Computed values

Task: estimate the EAM (force field) result for FeCoPtNi5 (P4/mmm) (-1.2% uniaxial strain along [110]).
Answer: strain energy 0.916 meV atom⁻¹ and uniaxial stress (tension positive) -2.253 GPa

Task: estimate the GFN1-xTB (tight binding) result for tetragonal SnSi3Ge4 (P-4m2) (-0.8% [001] uniaxial strain).
Answer: strain energy 0.304 meV atom⁻¹ and uniaxial stress (tension positive) -0.499 GPa

Task: estimate the PET-MAD-S 1.6 (machine-learned potential) result for stannite-type copper zinc tin selenide ((100) in-plane biaxial strain of +1.5%).
Answer: strain energy 2.064 meV atom⁻¹ and mean biaxial stress (tension positive) 0.942 GPa

Q: What does MACE-MPA-0 (machine-learned potential) give for hexagonal NbMoN2 (P6_3/mmc) (+1.6% [0001] uniaxial strain)?
A: The strain energy is 6.311 meV atom⁻¹ and the uniaxial stress (tension positive) is 12.26 GPa.